DFT results

Al₂NP (R3m, No. 160) by PET-OMat-S+D3(BJ) (machine-learned potential) → lowest zone-center optical phonon frequency (negative if imaginary) 159.3 cm-1
TaSiC₂ (P3m1, No. 156) by PET-OMAD-S (machine-learned potential) → lowest zone-center optical phonon frequency (negative if imaginary) 63.77 cm-1
NbSiC2 (P63mc) by MACE-MPA-0 (machine-learned potential) → lowest zone-center optical phonon frequency (negative if imaginary) 70.97 cm-1
ordered Hf₀.₅Ti₀.₅N (P-6m2, No. 187) by PET-OMAD-S (machine-learned potential) → lowest zone-center optical phonon frequency (negative if imaginary) 184.2 cm-1
MnFeNi (Pmmm, No. 47) by MEAM (force field) → lowest zone-center optical phonon frequency (negative if imaginary) 86.92 cm-1
BaPbSSe (R3m, No. 160) by SevenNet-0 (machine-learned potential) → lowest zone-center optical phonon frequency (negative if imaginary) 16.75 cm-1
SnSiC2 (P3m1) by DFT-PBE → lowest zone-center optical phonon frequency (negative if imaginary) 83.18 cm-1, direction-averaged optical dielectric constant 8.408
PbCdTe₂ (R-3m, No. 166) by DFT-PBEsol → lowest zone-center optical phonon frequency (negative if imaginary) 55.13 cm-1